amorphous aluminum silicon boron strontium oxide (Al0.57Si0.2B0.16Sr0.07O1.565) was studied in r2SCAN+rVV10 (remark: a learned potential made the glass), where its electronic dielectric constant εel equals 2.58 and its static permittivity εs equals 7.17.
amorphous barium aluminum hafnium oxide (Ba0.36Al0.35Hf0.29O1.465) was studied in r2SCAN+rVV10 (remark: a learned potential made the glass), where its electronic dielectric constant εel equals 3.31 and its static permittivity εs equals 12.8.
Within r2SCAN+rVV10, a-Si30.6B8.1O36.7N24.5 (remark: a learned potential made the glass) is found to have an electronic dielectric constant εel of 2.91 and a static permittivity εs of 5.73.
Within r2SCAN+rVV10, amorphous boron silicon magnesium oxide (B0.63Si0.2Mg0.17O1.515) (remark: a learned potential made the glass) is found to have an electronic dielectric constant εel of 2.27 and a static permittivity εs of 4.70.
amorphous Si51B29Ba20 oxynitride with 21% N was studied in r2SCAN+rVV10 (remark: a learned potential made the glass), where its electronic dielectric constant εel equals 2.73 and its static permittivity εs equals 8.16.
a-IGTO (In:Sn:Ga = 60:35:5) was studied in r2SCAN+rVV10 (remark: a learned potential made the glass), where its electronic dielectric constant εel equals 4.33 and its static permittivity εs equals 15.5.
amorphous silicon boron germanium oxide (Si0.64B0.3Ge0.06O1.85) was studied in r2SCAN+rVV10 (remark: a learned potential made the glass; the cells have voids), where its electronic dielectric constant εel equals 2.12 and its static permittivity εs equals 3.68.
Within r2SCAN+rVV10, amorphous Ti35Zr6Te59 oxide (remark: a learned potential made the glass) is found to have an electronic dielectric constant εel of 4.85 and a static permittivity εs of 23.6.
Within r2SCAN+rVV10, amorphous tantalum lanthanum aluminum oxide (Ta0.6La0.24Al0.16O2.1) (remark: a learned potential made the glass) is found to have an electronic dielectric constant εel of 4.11 and a static permittivity εs of 18.6.
Within r2SCAN+rVV10, amorphous zinc hafnium tin oxide (Zn0.66Hf0.17Sn0.17O1.34) (remark: a learned potential made the glass) is found to have an electronic dielectric constant εel of 4.26 and a static permittivity εs of 15.6.
Within r2SCAN+rVV10, amorphous zinc aluminum oxide (Zn0.67Al0.33O1.165) (remark: a learned potential made the glass) is found to have an electronic dielectric constant εel of 3.42 and a static permittivity εs of 11.3.
Within r2SCAN+rVV10, a-Se-Si-Te (40 at.% Si and 8 at.% Te, balance Se) (remark: a learned potential made the glass) is found to have an electronic dielectric constant εel of 5.34 and a static permittivity εs of 7.18.
Within r2SCAN+rVV10, amorphous Si64Mg29Al7 oxide (remark: a learned potential made the glass) is found to have an electronic dielectric constant εel of 2.41 and a static permittivity εs of 5.75.
Within r2SCAN+rVV10, amorphous Sb31As12Se52Te5 (remark: a learned potential made the glass) is found to have an electronic dielectric constant εel of 10.8 and a static permittivity εs of 25.7.
Within r2SCAN+rVV10, a-Si0.456C0.544:H (21 at.% H, 2.476 g/cm3) (remark: a learned potential made the glass) is found to have an electronic dielectric constant εel of 6.49 and a static permittivity εs of 9.59.
a-Si0.924C0.076:H (34 at.% H, 2.059 g/cm3) was studied in r2SCAN+rVV10 (remark: a learned potential made the glass; the alloy has partly unmixed), where its electronic dielectric constant εel equals 12.4 and its static permittivity εs equals 13.7.